{"formula": "hydrogen-terminated silicon (111) surface (one H per topmost atom) after uptake of 0.9 HF per square nanometer", "case": "recoil ejection of H from the surface, kick along the outward normal to the H atom, which has 1 H-Si bond to the surface and lies 0.69 Å below the highest atom, 1.15 nm² cell at 0 K, one trajectory after a recoil of 3.647 eV", "xc": "r2SCAN molecular dynamics", "atomic-sphere magnetic moment of the H at t = 2.15 fs [μ_B]": 0.00, "atomic-sphere magnetic moment of the H at t = 4.97 fs [μ_B]": 0.00, "atomic-sphere magnetic moment of the H at t = 9.24 fs [μ_B]": 0.32, "atomic-sphere magnetic moment of the H at t = 15.44 fs [μ_B]": 0.36, "atomic-sphere magnetic moment of the H at t = 23.7 fs [μ_B]": 0.38, "atomic-sphere magnetic moment of the H at t = 34.2 fs [μ_B]": 0.38}